First-principles data

When a Ga atom (bonded to 4 O; 2.77 Å from the defect) at an O vacancy holding one H (charge +1; as H on metal; the missing O was bonded to 1 In, 2 Ga and 1 Zn; nearest metals Ga at 1.9 Å, Zn at 2.1 Å, In at 2.3 Å, Ga at 2.5 Å and Ga at 2.9 Å) in amorphous InGaZnO4 is calculated with r²SCAN (remark: such values missed their lab check; a learned potential made the glass), the C_Q (e²qQ/h) of ⁷¹Ga is 14.5 MHz and the electric field gradient asymmetry parameter is 0.30.
We ran PBE0-D3(BJ) on the gas-phase reaction Mo(NH2)6 → Mo(NH2)5 + NH2 (remark: not checked against measurements) and found that its reaction enthalpy for bond cleavage at 298 K is 147.5 kJ mol⁻¹ and its reaction entropy at a temperature of 298 K and a pressure of 1 bar is 206 J/(mol K).
When tetraisopropoxohafnium adsorbed on a full inhibitor layer of aniline (bound by aniline → C6H6N* + ½ H2; 5.4 per nm²) on pristine Cu(111) (lateral cell area: 1.48 nm²) is calculated with transition-state theory on r2SCAN+rVV10 (remark: not checked against measurements; with estimated vibrations), the log10 of the molecular desorption rate constant in s⁻¹ at 150 °C is 11.6.
We ran RPBE//rev-vdW-DF2 on the reaction Ru(CF3C(O)CC(CF3)O)(hfac)* → Ru(hfac)* + CF3C(O)CC(CF3)O* on Ru(0001) (hfac: hexafluoroacetylacetonate) (remark: this method puts whole depositions too far uphill) and found that its reaction energy with each species adsorbed separately is 0.18 eV.
When a C atom (in C8H13Pt; bonded to H and 2 C, and to Ir of the surface; one of 2 alike) of the adsorbed product of the step Pt(MeCp)Me3 → Pt(MeCp)Me2* + Me* on bare Ir(111) (coverage 0.98 per nm²) is calculated with r2SCAN+rVV10 (remark: the product may have lower forms), the carbon–hydrogen bond length is 1.09 angstrom, the C-C bond length (min) is 1.47 angstrom, the longest C-C bond distance is 1.51 angstrom, the adsorbate–surface C–Ir bond length is 2.14 angstrom and the height above the topmost non-hydrogen atom of the adsorbate-free surface is 2.2 angstrom.
When the gas-phase dissociation Ga(OAc)2 → Ga(OAc) + OAc is calculated with r2SCAN-D4//ωB97X-D3(BJ) (remark: not checked against measurements), the bond dissociation energy at 0 K is 2.25 eV.
We ran ωB97M-V//ωB97X-D3(BJ) on the gas-phase dissociative ionization e⁻ + GaMeI → GaI + CH3⁺ + 2 e⁻ (remark: not checked against measurements) and found that its thermodynamic threshold energy at 0 K is 10.65 eV.
We ran ωB97M-V//ωB97X-D3(BJ) on the formation of CF2ICFI⁺ by gas-phase elimination of atomic F from the rearranged molecular ion CF2ICF2I⁺ (parent molecule: tetrafluoro-1,2-diiodoethane) (remark: not checked against measurements) and found that its energy of dissociation at 0 K is 3.41 eV.
When oxygen vacancy in amorphous In–Ga–Zn–O (In:Ga:Zn = 2:1:2) (sample #2 (161 atoms), Fermi level at the CBM, relative to ½O2) is calculated with HSE (remark: a learned potential made the glass; not checked against measurements), the formation energy of the most favorable site in the +2 charge state is 1.78 eV and the formation energy of the most favorable site in the 0 charge state is 2.08 eV.
We ran ωB97M-V/C-PCM//B3LYP-D4 on Si-Si bond cleavage by aqueous HF2⁻ in the Si(OSiH3)(SiH3)2-SiH3 cluster model of silicon beneath its native oxide (microsolvated by 3 additional H2O, c(etchant) = 1 mol/L, direct path without an adduct) (remark: this method missed its lab check) and found that its relative Gibbs energy of the pre-reactive complex (25 °C, separated reactants as zero) is 40.7 kJ mol⁻¹, its Gibbs free energy of TS1 (Si–F formation, Si–Si cleavage and H transfer) relative to the separated reactants at 25 °C is 100.7 kJ mol⁻¹, its Gibbs free energy of the intermediate (bond cleaved, new group on the central atom) relative to the separated reactants at 25 °C is 78.5 kJ mol⁻¹ and its free energy of the product complex with respect to the isolated reactants at 25 °C is -86.3 kJ mol⁻¹.
We ran ωB97M-V without VV10//ωB97X-D3(BJ) on gaseous Ga(CF3)3 (name: tris(trifluoromethyl)gallium) (remark: not checked against measurements) and found that its orientationally averaged static electronic polarizability is 10.8 Å³.
When a surface Mo atom (bonded to O and 10 Mo, and to C and Ru of the adsorbate; 1.2 Å below the adsorbate-free surface's top heavy atom; one of 2 alike) beside reacted tricarbonyl(1,3-cyclohexadiene)ruthenium (split into C8H8O2Ru (on Mo and O) and CO (on Mo)) on Mo(110) with half a monolayer of O adsorbed at three-fold hollows in a (2×1) pattern (surface coverage 0.89 nm⁻²) is calculated with PBEsol ΔSCF on r2SCAN+rVV10 geometries (remark: its lab check passed, but had no case like this; other products may be lower), the binding energy of the Mo 3d5/2 photoemission line (zero at the Fermi level, calibrated using one measured line) is 227.80 eV and the Mo 3d5/2 BE shift from the substrate signal is -0.09 eV.
When interstitial N in wurtzite GaN (space group P63mc) (charge 0, spin 1/2, about Cs symmetry, nucleus: Ga with 4 N at 1.89 to 1.94 Å, 2.63 Å from the atom with the most spin, mean of 2 alike) is calculated with DD-PBE0 on HSE06 geometries (remark: the isotropic part lacks core polarization), the gallium-69 contact hyperfine constant is 200 MHz and the ⁶⁹Ga anisotropic hyperfine parameter b (A∥ = a + 2b) is 22.2 MHz.
When a full inhibitor layer of methoxytrimethylsilane (bound by SiMe3(OMe) + H* → SiC3H9* + CH4O) on a-HfO2 (6.7 OH/nm²) (inhibitor coverage 2.5 nm⁻² (molecules), 1.19 nm² cell) is calculated with HSE06-D3(BJ)//r2SCAN+rVV10 (remark: r2SCAN+rVV10 missed its lab check on layers' densities and losses; one patch of a glass that a learned potential made), the average energy change of the reaction per molecule is -0.54 eV and the ΔE_r of re-attaching the weakest-held molecule is -0.41 eV.
When Cs3Cu8Se6 (space group C2/m) (r2SCAN-relaxed structure, b < c < a) is calculated with LAK + Boltzmann transport with a constant relaxation time (remark: the same calculation in r2SCAN missed its lab check on Hall coefficients for a constant mean free path; the mean Hall coefficient's sign depends on the scattering that is assumed; so anisotropic that a polycrystal's value can lie far from the mean; numerically unsure, as it hardly conducts in one direction), the directional mean of the ordinary Hall coefficient for ω_cτ ≪ 1 at 295 K (R_H < 0 for electrons) is -3.05 ×10⁻¹⁰ m³/C.
We ran r²SCAN on an O atom (bonded to 2 In and 2 Zn; 2.70 Å from the defect) at an O vacancy holding one H (charge +1; as H on metal; the missing O was bonded to 2 In and 2 Zn; nearest metals Zn at 1.9 Å, In at 2.0 Å, In at 2.2 Å, Zn at 2.4 Å and Zn at 3.0 Å) in amorphous oxide with a metal composition of In:Ga:Zn = 5:1:6 (remark: such values missed their lab check; a learned potential made the glass; the sign means little, as η is near 1) and found that its nuclear quadrupole coupling constant C_Q of ¹⁷O is 1.84 MHz and its electric field gradient asymmetry parameter is 0.93.
When the reaction InH* + F* + H2(g) → InH2* + HF(g) at a top In atom (originally bonded to 6 F) on InF3 (01-12) (lateral cell area of 1.17 nm²) is calculated with HSE06-D3(BJ)//r2SCAN+rVV10 (remark: not checked against measurements; a state may be metastable), the ΔE of ligand uptake is 0.67 eV.
When the gas-phase dissociative ionization e⁻ + ZrCpF → ZrF + Cp⁺ + 2 e⁻ is calculated with PBE0-D3(BJ)//ωB97X-D3(BJ) (remark: not checked against measurements; a ground state's spin is unsure), the thermodynamic threshold energy at 0 K is 13.11 eV.
We ran DD-r2SCAN on a Cr dopant on a Si site in α-quartz silica (total spin moment of 3 μB in the -1 charge state and 4 μB in the -2 charge state, with a metastable structure in the -2 charge state) (remark: such barriers missed their lab check, and real ones can be far lower) and found that its classical electron-capture energy barrier from the crossing of the configuration-coordinate curves, initial charge -1 is 0.00 eV and its non-radiative electron-capture barrier by Marcus theory, starting from charge state -1 is 0.00 eV.
We ran TASK on r2SCAN+rVV10 geometries on a tetragonal PbTiO3(001) thin film (space group P4mm) with platinum (001) top and bottom electrodes shorted together (monodomain ferroelectric of 17 cation planes with PbO terminations, biaxially strained by -3%, fcc platinum epitaxially strained to it, atomically sharp interfaces) (remark: the same calculation in HSE06 missed its lab check) and found that its electron Schottky barrier height with polarization pointing away from the interface is 2.05 eV, its n-type SBH (polarization into the interface) is 1.05 eV, its E_F − E_V at the interface that the polarisation points away from is 0.55 eV and its φ_Bp at the interface where P points from the film into the electrode is 1.55 eV.
When the reaction HfCl(OH)3(g) + e⁻ → HfCl(OH)2(g) + OH⁻(g) is calculated with CCSD(T)//ωB97X-D3(BJ) (remark: not checked against measurements), the thermodynamic threshold energy at 0 K is 3.93 eV.
We ran r²SCAN on a self-trapped-hole peroxide center with net charge +2 in amorphous In-Zn mixed oxide ([In]:[Zn] = 1:2) (located within a few Å of an O atom contributing to the VBM, whose bonds to Zn were originally 1.87, 1.90 and 1.92 Å long) (remark: a learned potential made the glass; not checked against measurements, and a related check on crystals missed; a single hole may be bound too weakly; one site in one model; the holes would rather be in the valence band) and found that its effective Hubbard correlation energy U of the defect is 0.08 eV.
When an intermediate of the gas-phase reaction Al(CH3CH(CH3)O)(CH3)2 + Si(OH)(OSiH3)3 → Al(CH3)2(OH) + Si(OSiH3)3(OCH(CH3)2) (singlet, with both the old and the new bonds; second reactant: a molecular model of a lone silanol; surface modeled: silica) is calculated with PBE0-D3(BJ)//ωB97X-D3(BJ) (remark: not checked against measurements), the H(298 K) − ΣH(free reactants, 298 K) is -114.0 kJ mol⁻¹.
When RhF3 adsorbed on Rh(111) is calculated with rev-vdW-DF2 (remark: some starts fell apart, so it may be short-lived), the vibrational zero-point energy change accompanying adsorption is 0.03 eV, the net QTAIM charge on the adsorbate is -0.75 e, the change in work function due to adsorption of one adsorbate per 1.01 nm² is 1.14 eV and the largest harmonic frequency of the adsorbed species is 586 cm⁻¹.
We ran transition-state theory on optB88-vdW//r2SCAN+rVV10 on the reaction C2H3O2* + NH3 → AcOH + NH2* at a full inhibitor layer of acetic acid (bound by AcOH → C2H3O2* + ½ H2; 7.4 per nm²) on bare W(110) (1.48 nm² cell, gas at 10 Pa) (remark: r2SCAN+rVV10 missed its lab check on layers' densities and losses) and found that its k_B T² d ln k/dT for the reaction from the adsorbed state at 250 °C is 1.67 eV, its lg(k/s⁻¹) for the reaction starting from the adsorbed state, 250 °C is -6.1, its log10 of the backward rate constant (s⁻¹) at 250 °C is 9.4 and its log10 of the reactive uptake coefficient at 250 °C is -18.7.
We ran PBE0-D3(BJ)/SMD//B3LYP-D4 on Ge–Ge oxidation by H2O2(aq) in the Ge(GeH3)2(OH)-GeH3 cluster model of Ge (microsolvated by 3 additional waters, 1 mol/L etchant, concerted oxidation) (remark: this method missed its lab check; the change with temperature is unreliable; B3LYP-D4 and ωB97M-V disagree, so the saddle may be misplaced; ωB97M-V's barriers for Ge and SiGe are far above those from measured etch rates) and found that its per-bond log10 TST rate (rate in s⁻¹) for 1 M etchant at T = 80 °C is -8.6.
When a surface O atom (bonded to 2 H and Zn; donating 2 H bonds to O; 0.6 Å above the adsorbate-free surface's top heavy atom) beside reacted BCl3 (split into BCl (on O) and 2 × Cl (on Zn)) on hydroxylated wurtzite ZnO(0001), with 5.6 bridging OH per nm² (coverage 0.92 per nm²) is calculated with HSE06 ΔSCF on r2SCAN+rVV10 geometries (remark: its lab check passed, but had no case like this; the slab has an unscreened polarization field; the slab's own field lowers the top's lines by roughly 0.2 eV against the substrate's; other products may be lower), the O 1s binding energy (referenced to the vacuum level of the adsorbate-free surface, calibrated to one measured line) is 536.11 eV and the O 1s BE shift from the substrate signal is 2.99 eV.
We ran PBEsol on HSE06 geometries on interstitial H in diamond cubic Si (space group Fd-3m) (charge 0, spin 1/2, about D3d symmetry, nucleus: Si with 4 Si at 2.35 to 2.36 Å, 4.15 Å from the atom with the most spin, mean of 6 alike) (remark: this charge is never the stable one; probably depends on the cell's size) and found that its integrated spin magnetization in the atom's Voronoi volume is 0.004 electrons.
We ran r2SCAN + transition-state theory with r2SCAN vibrations on an Ir vacancy in IrAl (space group Pm-3m) (remark: this method missed its lab check on diffusion in compounds) and found that its lg D of the migrating defect, D in cm² s⁻¹, 300 °C is -42.2.
We ran HISS + one-dimensional multiphonon theory with HSE06 coupling on an O vacancy in sinoite (disilicon dinitride oxide) (overall spin moment 0 μB when the defect charge is +2, 1 μB when it is +1) (remark: one charge is never the lowest (negative U); the repulsion is overstated; such values missed their lab check badly, and real capture can be far faster) and found that its hole-capture cross section of the +1 charge state at 300 K, direct multiphonon process is 1.8e-21 cm².
We ran r2SCAN + transition-state theory with r2SCAN vibrations on CoSi (space group P213) (0.2 at.% excess Si) (remark: this method missed its lab check on diffusion in compounds; a lower path may exist) and found that its local Arrhenius slope at 300 °C, as an activation energy, of the net-transport (not tracer) diffusivity of Si is 3.56 eV and its activation volume for net-transport (non-tracer) diffusion of Si is 2.04 atomic volumes.
We ran r2SCAN+rVV10 with HSE06 band edges on a Zr dopant on a Cd site in wurtzite cadmium selenide (under the most favourable growth conditions for the dopant, Δμ_Zr = -1.84 eV and Δμ_Cd = 0 eV relative to the elemental phases) (remark: not checked against measurements) and found that its formation energy at the VBM for charge state +2 is -1.25 eV and its formation energy for E_F in the middle of the band gap is 0.33 eV.